First-principles data

Crystal  Symmetry  Functional  Remark  Alloy formation enthalpy from the Fd-3m parent compounds MgAl2O4 and MgGa2O4 [meV per atom]
Mg2Al3GaO8  R-3m  DFT-LDA  doubtful: it includes the strain energy of another functional's geometry  5.571